Calculations on the reaction Al-O + H2 → Al-H + H-O of one molecule with one Al-O bond in a-HfAl2O5 (representative Al–O bond of 1.79 Å, attacked Al 4-coordinated by O, leaving O bonded to 1 Al and 2 Hf at 120° and 128° to the bond, reactant complex with the molecule alongside) with r²SCAN+rVV10 (remark: a learned potential made the glass) yield a distance of the departing oxygen atom from the attacked aluminum atom of 1.79 Å, a r(Al_attacked–H_mol) for the molecule's attacking atom of 2.99 Å, a distance between the attacking H of the molecule and the transferred H of 0.75 Å and an interatomic distance between the departing O and the migrating H of 3.12 Å.